rev-vdW-DF2 predicts that Al(CH3)3 adsorbed on the Al-terminated RuAl(100) surface precovered with 14.9 Al atoms/nm² (A = 1.07 nm²) (remark: an adsorbed state may be short-lived; the layer is metastable) has a net Bader charge of the adsorbate of -0.14 e, an adsorption-induced work function change of 0.22 eV and a harmonic ν_max of the adsorbate of 3004 cm-1.
transition-state theory on r2SCAN+rVV10 (no better than guessing on published processes) predicts that the initial uptake of (2,4-dimethylpentadienyl)(ethylcyclopentadienyl)ruthenium after the inhibitor butanethiol (100 Pa; a full layer wherever it stays) on bare TiN(100) versus amorphous SiO2 with 4.1 OH per nm² (precursor at 10 Pa) (remark: this method missed its lab check on sticking probabilities; first steps on ideal surfaces, not a film's selectivity; one patch of a glass that a learned potential made; the limits are for a further step that takes 1 s or no time; the slab has a lower form; this approach missed its lab check on selectivity; uptake on SiO2 is rough; uptake on TiN(100) is rough) has a lower limit of the base-10 logarithm of the rate of uptake on TiN(100) relative to that on SiO2 at 150 °C of -92.8 and an upper-bound log10 uptake-rate ratio TiN(100)/SiO2 at 150 °C of -85.1.
ωB97M-V//ωB97X-D3(BJ) gives the gas-phase reaction e + MnO3Cl → MnO3 + Cl⁺ + 2e (remark: not checked against measurements; unsure, as CCSD(T) disagrees; the double hybrid and the other functionals disagree) a 0 K thermochemical threshold energy of 15.10 eV.
PBEsol ΔSCF on r2SCAN+rVV10 geometries predicts that a C atom (in C6H16HfN2; bonded to 2 H, N and C; one of 2 alike) of the adsorbed product of the step O-H* + O-Hf(NEtMe)3* → (O)2Hf(NEtMe)2* + HNEtMe (earlier: Hf(NEtMe)4 binds at O-H and loses NEtMe as HNEtMe) on α-cristobalite SiO2 (101) with silanol number αOH = 4.9 nm⁻² (single silanols) (at a coverage of 0.61/nm²) (remark: not checked against measurements; the product may have lower forms) has a carbon 1s core-electron binding energy shift (ΔCEBE) from C bonded to 2 H, N and C in gaseous tetrakis(ethylmethylamino)hafnium of 0.32 eV.